Computed values

With r²SCAN, we obtain for an O atom (bonded to 1 In, 1 Ga and 1 Zn; 3.90 Å from the defect) at interstitial H (charge +1; as a hydroxyl; nearest metals In at 2.4 Å, In at 2.6 Å, Ga at 3.0 Å, In at 3.1 Å and In at 3.3 Å) in amorphous mixed oxide of indium, gallium and zinc in the atomic proportions 3:2:1 (remark: not checked against measurements; a learned potential made the glass; without the cell's charged background, about 0.2 eV higher per unit of positive charge; with the core hole its sign may differ) an initial-state O 1s binding-energy shift (relative to its element's mean in the defect-free film) of 0.46 eV and an initial-state O 1s binding-energy shift (relative to the same atom without the defect) of 0.17 eV.

With RPBE on r²SCAN geometries, we obtain for Hf dissolved in cubic CZr [Fm-3m, cubic] (rich limits set by the pure elements or spontaneous vacancies, ignoring other compounds) (remark: the same calculation in r2SCAN missed its lab check; this route is in doubt) an equilibrium activation energy of diffusion by Zr vacancies, from its most stable site (Zr-rich) of 11.29 eV and an equilibrium activation energy of diffusion by Zr vacancies, from its most stable site (C-rich) of 10.41 eV.

With DD-r²SCAN, we obtain for Au_Sn in tetragonal rutile O2Sn (net spin 0 μB at charge +1 and 1 μB at charge 0) (remark: such values missed their lab check) a relaxation energy (charge +1, from the geometry of charge 0) of 1.20 eV, a Huang Rhys factor (charge +1, from the geometry of charge 0) of 20, an effective phonon energy (charge +1, along the +1/0 configuration coordinate) of 55 meV, a relaxation energy (charge 0, from the geometry of charge +1) of 1.24 eV, a Huang Rhys factor (charge 0, from the geometry of charge +1) of 24 and an effective phonon energy (charge 0, along the +1/0 configuration coordinate) of 47 meV.

With HSE06 on r²SCAN+rVV10 geometries, we obtain for 8-formula-unit perovskite SrZrO3 cell containing 2 K substituted for Sr and 1 vacant O site (lowest arrangement found, stress-free, space group Pm) (remark: not checked against measurements) a calculated band gap of 4.32 eV.